Fe2NiC (Cc) / PBEsol / mean Ni–neighbor distance (2 nearest neighbors) 1.886 Å / mean Fe–neighbor distance (2 nearest neighbors) 1.870 Å